At the r2SCAN level, NaGaSiS4 [Cmcm] shows a quadrupole coupling size (Ga) of 8.44 MHz, a highest NQR line (Ga) of 4.22 MHz, a field gradient Vzz (Si) of 0.50 ×10²¹ V/m² and a field gradient's asymmetry (Si) of 0.18.